With r2SCAN, we obtain for a (0 1 0) slab of TiSiGe [#43] (thickness t = 4.3 Å) a surface energy of 1.60 J m⁻².
With vdW-DF2, we obtain for a (1 0 0) slab of Sc5Bi4Se [#139] (thickness t = 8.3 Å) (remark: doubtful: it includes the strain energy of another functional's geometry) a surface energy of 0.72 J m⁻².
With r2SCAN, we obtain for a (11-20) slab of Nb2WTiC4 [#160] (thickness t = 7.7 Å) a surface energy of 3.18 J m⁻².
With LDA, we obtain for a (10-10) slab of Ti2Al [#194] (thickness t = 15.6 Å) (remark: doubtful: it includes the strain energy of another functional's geometry) a surface energy of 2.49 J m⁻².
With r2SCAN+SOC, we obtain for the (0001) surface of Ta2W5 [R-3m] (6.4 Å film) a surface energy of 3.83 J m⁻².
Calculations on the (100) surface of Sc2Cu2Zn3 [C2/m] (8.3 Å film) with r2SCAN yield a surface energy of 1.45 J m⁻².
Calculations on a (10-11) slab of Ti2Cr2C3 [#166] (thickness t = 12.7 Å) with PBEsol yield a surface energy of 3.21 J m⁻².
With LDA, we obtain for a (0 1 0) slab of ZrCoSi [#62] (thickness t = 5.7 Å) (remark: doubtful: it includes the strain energy of another functional's geometry) a surface energy of 2.72 J m⁻².
Calculations on a (0 0 1) slab of Ti2NbSn [#63] (thickness t = 4.7 Å) with MS-B86bl (remark: doubtful: it includes the strain energy of another functional's geometry) yield a surface energy of 1.73 J m⁻².
Calculations on a (1 0 0) slab of Ag2Zn8Ga [#12] (thickness t = 6.7 Å) with PET-OMat-S (machine-learned potential) yield a surface energy of 0.80 J m⁻².
With PET-OMat-S (machine-learned potential), we obtain for a (0 0 1) slab of Ru2CoAl2 [#139] (thickness t = 14.0 Å) a surface energy of 1.24 J m⁻².
Calculations on a (0 0 1) slab of HfTi2GeO8 [#71] (thickness t = 9.8 Å) with HISS (remark: doubtful: it includes the strain energy of another functional's geometry) yield a surface energy of 0.91 J m⁻².